{"compound": "Al2ScLaO6", "space_group": "I-42m", "method": "GGA-PBE", "softest optical mode frequency at q = 0 (negative if unstable) [cm-1]": -208.0}